DFT results

DFT-r2SCAN gives a neutral Pt vacancy (VPt) (next to 4 Cu, 5 Pt and 3 Y) in orthorhombic Y2Pt5Cu5 in Pmmm (24-atom cell) a mean radial displacement of the defect's first coordination shell (positive outward) of -0.056 angstrom and a maximum host-atom displacement of 0.164 angstrom.
DFT-r2SCAN predicts that a neutral Ru antisite on the Mg site (RuMg) in orthorhombic MgRuO4 in Pnc2 (24-atom cell) has a mean radial displacement of the defect's first coordination shell (positive outward) of -0.109 angstrom and a maximum host-atom displacement of 0.149 angstrom.
DFT-PBEsol gives a neutral Co vacancy (VCo) in cubic FeCo8S8 in Fm-3m (34-atom cell) a mean radial displacement of the defect's first coordination shell (positive outward) of -0.019 angstrom and a maximum host-atom displacement of 0.113 angstrom.
DFT-r2SCAN gives a neutral In antisite on the Zr site (InZr) in tetragonal Sc5ZrIn4 in P4/mmm (40-atom cell) a mean radial displacement of the defect's first coordination shell (positive outward) of -0.038 angstrom and a maximum host-atom displacement of 0.082 angstrom.
DFT-r2SCAN gives a neutral Se vacancy (VSe) in tetragonal LaAgOSe in P4/nmm (32-atom cell) a mean radial displacement of the defect's first coordination shell (positive outward) of -0.247 angstrom and a maximum host-atom displacement of 0.253 angstrom.
DFT-r2SCAN predicts that a neutral La vacancy in La2PtPd5 in Pbam (32-atom cell) has a mean radial displacement of the defect's first coordination shell (positive outward) of -0.123 angstrom and a maximum host-atom displacement of 0.173 angstrom.
DFT-r2SCAN predicts that a neutral Al vacancy (VAl) in rhombohedral Ba2CaPt7Al2 in R-3m (48-atom cell) has a mean radial displacement of the defect's first coordination shell (positive outward) of -0.066 angstrom and a maximum host-atom displacement of 0.240 angstrom.
DFT-r2SCAN predicts that a neutral Si antisite on the Ga site (SiGa) in tetragonal PtGaSi in P4/nmm (24-atom cell) has a mean radial displacement of the defect's first coordination shell (positive outward) of -0.013 angstrom and a maximum host-atom displacement of 0.058 angstrom.
DFT-r2SCAN predicts that a neutral Ta vacancy (Vac_Ta) in orthorhombic TaV2Si6 in C222 (36-atom cell) has a mean radial displacement of the defect's first coordination shell (positive outward) of -0.093 angstrom and a maximum host-atom displacement of 0.164 angstrom.
DFT-r2SCAN predicts that a neutral Cd vacancy (site 2 of 2) in Cd2Zn4S3Se3 in Pm (24-atom cell) has a mean radial displacement of the defect's first coordination shell (positive outward) of -0.141 angstrom and a maximum host-atom displacement of 0.234 angstrom.
DFT-r2SCAN predicts that a neutral Hf vacancy (VHf) in tetragonal HfSnO4 in I-4m2 (30-atom cell) has a mean radial displacement of the defect's first coordination shell (positive outward) of 0.273 angstrom and a maximum host-atom displacement of 0.673 angstrom.
DFT-HSE06 predicts that a neutral Te antisite on the Pb site (TePb) (site 3 of 4) in rhombohedral ordered PbSe0.625Te0.375 in R-3m (48-atom cell) has a mean radial displacement of the defect's first coordination shell (positive outward) of -0.039 angstrom and a maximum host-atom displacement of 0.390 angstrom.